Simulation summary

At the HISS level, a Pt atom occupying a Si lattice site in 4H-SiC (hexagonal Si site, spin moment 3 μB in charge state -1 and 2 μB in charge state -2) (remark: from an extrapolated curve; such barriers missed their lab check, and real ones can be far lower) shows a classical capture barrier from the configuration-coordinate curves (electron capture at charge -1) of 0.14 eV.